Calculated properties

Task: estimate the the study of doping limits (r2SCAN, against HSE06's band edges) result for ZB InP.
Answer: n-type Fermi-level pinning position below the conduction band edge -0.95 eV, VBM-referenced Fermi energy at the hole-doping limit -0.42 eV and doping limit (lesser of n-type and p-type) -0.95 eV

Q: What does the study of doping limits (r2SCAN+rVV10, against HSE06's band edges) give for Hg2Cd3SeS4 [I-4m2]?
A: The n-type Fermi-level pinning position below the conduction band edge is -0.47 eV, the VBM-referenced Fermi energy at the hole-doping limit is 0.10 eV and the larger of the doping-limit offsets E<sub>C</sub> − E<sub>lim</sub>(n) and E<sub>lim</sub>(p) − E<sub>V</sub> is 0.10 eV.

Q: What does the study of doping limits (r2SCAN, against HSE06's band edges) give for Cs<sub>2</sub>O<sub>3</sub>Zr [Cmcm]?
A: The n-type Fermi-level pinning position below the conduction band edge is 0.801 eV.

Task: estimate the the study of doping limits (r2SCAN+rVV10, against HSE06's band edges) result for GaNdTe<sub>2</sub> [P2<sub>1</sub>/m].
Answer: n-type Fermi-level pinning position below the conduction band edge 0.41 eV and VBM-referenced Fermi energy at the hole-doping limit -0.04 eV

Q: What does the study of doping limits (r2SCAN+rVV10, against HSE06's band edges) give for FMg<sub>2</sub>N [I4<sub>1</sub>/amd]?
A: The n-type Fermi-level pinning position below the conduction band edge is 0.18 eV, the VBM-referenced Fermi energy at the hole-doping limit is 1.31 eV and the larger of the doping-limit offsets E<sub>C</sub> − E<sub>lim</sub>(n) and E<sub>lim</sub>(p) − E<sub>V</sub> is 1.31 eV.

Task: estimate the the study of doping limits (r2SCAN, against HSE06's band edges) result for BiMgO<sub>3</sub> [R3].
Answer: n-type Fermi-level pinning position below the conduction band edge 1.34 eV and VBM-referenced Fermi energy at the hole-doping limit 0.65 eV

Q: What does the study of doping limits (r2SCAN+rVV10, against HSE06's band edges) give for Cd<sub>2</sub>Te<sub>3</sub>Zn [Cc]?
A: The n-type Fermi-level pinning position below the conduction band edge is -0.04 eV, the VBM-referenced Fermi energy at the hole-doping limit is -0.37 eV and the doping limit (lesser of n-type and p-type) is -0.37 eV.

Task: estimate the the study of doping limits (r2SCAN+rVV10, against HSE06's band edges) result for Sr3Al2O6 [I4/mmm].
Answer: n-type Fermi-level pinning position below the conduction band edge 0.48 eV

Q: What does the study of doping limits (r2SCAN+rVV10, against HSE06's band edges) give for Ge<sub>2</sub>KN<sub>3</sub> [Cmc2<sub>1</sub>]?
A: The n-type Fermi-level pinning position below the conduction band edge is 0.05 eV, the VBM-referenced Fermi energy at the hole-doping limit is 0.74 eV and the doping limit (lesser of n-type and p-type) is 0.05 eV.

Q: What does the study of doping limits (r2SCAN+rVV10, against HSE06's band edges) give for γ-GaSe [R3m]?
A: The n-type Fermi-level pinning position below the conduction band edge is -0.07 eV and the VBM-referenced Fermi energy at the hole-doping limit is -1.37 eV.

Q: What does the study of doping limits (r2SCAN, against HSE06's band edges) give for CuGa2AsTe2 [I-4m2]?
A: The n-type Fermi-level pinning position below the conduction band edge is 0.24 eV, the VBM-referenced Fermi energy at the hole-doping limit is -0.30 eV and the larger of the doping-limit offsets E<sub>C</sub> − E<sub>lim</sub>(n) and E<sub>lim</sub>(p) − E<sub>V</sub> is 0.24 eV.

Q: What does the study of doping limits (r2SCAN+rVV10, against HSE06's band edges) give for GeIn<sub>2</sub>Te [I-42d]?
A: The n-type Fermi-level pinning position below the conduction band edge is -0.404 eV and the VBM-referenced Fermi energy at the hole-doping limit is 0.15 eV.

Q: What does the study of doping limits (r2SCAN+rVV10, against HSE06's band edges) give for Al<sub>6</sub>Ge<sub>5</sub> [R-3c]?
A: The n-type Fermi-level pinning position below the conduction band edge is 0.10 eV and the VBM-referenced Fermi energy at the hole-doping limit is -0.29 eV.

Q: What does the study of doping limits (r2SCAN, against HSE06's band edges) give for B<sub>2</sub>CaHfO<sub>6</sub> [R-3]?
A: The n-type Fermi-level pinning position below the conduction band edge is 1.54 eV and the VBM-referenced Fermi energy at the hole-doping limit is 1.43 eV.

Task: estimate the the study of doping limits (r2SCAN, against HSE06's band edges) result for Ag<sub>2</sub>AsCuO<sub>4</sub> [P1].
Answer: n-type Fermi-level pinning position below the conduction band edge 0.07 eV

Q: What does the study of doping limits (r2SCAN, against HSE06's band edges) give for SnGeSi2 [I-42d]?
A: The n-type Fermi-level pinning position below the conduction band edge is -0.43 eV and the VBM-referenced Fermi energy at the hole-doping limit is -1.26 eV.

Q: What does the study of doping limits (r2SCAN, against HSE06's band edges) give for smithsonite (CO<sub>3</sub>Zn)?
A: The n-type Fermi-level pinning position below the conduction band edge is 1.73 eV, the VBM-referenced Fermi energy at the hole-doping limit is 0.73 eV and the doping limit (lesser of n-type and p-type) is 0.73 eV.

Task: estimate the the study of doping limits (r2SCAN+rVV10, against HSE06's band edges) result for zinc-blende AsIn.
Answer: n-type Fermi-level pinning position below the conduction band edge -1.23 eV and VBM-referenced Fermi energy at the hole-doping limit -0.75 eV

Task: estimate the the study of doping limits (r2SCAN, against HSE06's band edges) result for rhombohedral Al<sub>4</sub>C<sub>3</sub>.
Answer: n-type Fermi-level pinning position below the conduction band edge -0.16 eV, VBM-referenced Fermi energy at the hole-doping limit 0.10 eV and larger of the doping-limit offsets E<sub>C</sub> − E<sub>lim</sub>(n) and E<sub>lim</sub>(p) − E<sub>V</sub> 0.10 eV

Q: What does the study of doping limits (r2SCAN, against HSE06's band edges) give for Ga<sub>2</sub>InN<sub>3</sub> [Cmc2<sub>1</sub>]?
A: The n-type Fermi-level pinning position below the conduction band edge is -1.40 eV and the VBM-referenced Fermi energy at the hole-doping limit is 0.11 eV.

Q: What does the study of doping limits (r2SCAN, against HSE06's band edges) give for Lu2MgSe4 [Fd-3m]?
A: The n-type Fermi-level pinning position below the conduction band edge is -0.73 eV, the VBM-referenced Fermi energy at the hole-doping limit is 0.03 eV and the doping limit (lesser of n-type and p-type) is -0.73 eV.

Task: estimate the the study of doping limits (r2SCAN, against HSE06's band edges) result for ordered ZnTe<sub>0.2</sub>Se<sub>0.8</sub> [I-4m2].
Answer: n-type Fermi-level pinning position below the conduction band edge -0.06 eV, VBM-referenced Fermi energy at the hole-doping limit -0.45 eV and doping limit (lesser of n-type and p-type) -0.45 eV

Task: estimate the the study of doping limits (r2SCAN+rVV10, against HSE06's band edges) result for BeMgTe<sub>2</sub> [I-42d].
Answer: n-type Fermi-level pinning position below the conduction band edge 0.58 eV, VBM-referenced Fermi energy at the hole-doping limit -0.30 eV and doping limit (lesser of n-type and p-type) -0.30 eV

Task: estimate the the study of doping limits (r2SCAN, against HSE06's band edges) result for CaLa<sub>2</sub>S<sub>4</sub> [I-42d].
Answer: n-type Fermi-level pinning position below the conduction band edge 0.038 eV and VBM-referenced Fermi energy at the hole-doping limit 1.50 eV